When a Ga atom (bonded to 4 O; 2.44 Å from the defect) at interstitial H (charge -1; as a hydroxyl; nearest metals Zn at 2.4 Å, Ga at 2.4 Å, Ga at 2.5 Å, Ga at 2.6 Å and In at 2.7 Å) in low-density non-crystalline InGaZnO4 (mass density 5.53 g/cm³) is calculated with r2SCAN meta-GGA (remark: not checked against measurements; a learned potential made the glass; metals trap two of the electrons, and in HSE06 such forms are almost never as stable as charge +1; includes a lasting rearrangement of the glass; without the cell's charged background, about 0.2 eV higher per unit of positive charge; with the core hole its sign may differ), the initial-state Ga 1s binding-energy shift (relative to its element's mean in the defect-free film) is 0.00 eV and the initial-state Ga 1s binding-energy shift (relative to the same atom without the defect) is 0.04 eV. When a Ga atom (bonded to 5 O; 3.94 Å from the defect) at an O vacancy holding two H (charge +2; as one H on metal and a hydroxyl; the missing O was bonded to 3 Ga; nearest metals Ga at 1.8 Å, Ga at 1.9 Å, Ga at 2.4 Å, Ga at 3.1 Å and Ga at 3.5 Å) in am-Ga2O3 is calculated with r2SCAN meta-GGA (remark: not checked against measurements; a learned potential made the glass; without the cell's charged background, about 0.2 eV higher per unit of positive charge; with the core hole its sign may differ), the initial-state Ga 1s binding-energy shift (relative to its element's mean in the defect-free film) is 0.85 eV and the initial-state Ga 1s binding-energy shift (relative to the same atom without the defect) is -0.07 eV.